DFT results

Crystal & Space group & Method & Density of states at the Fermi level [per eV per atom] \\
\hline
Sc8P3NS3 & R-3m & DFT (r2SCAN) & 0.52 \\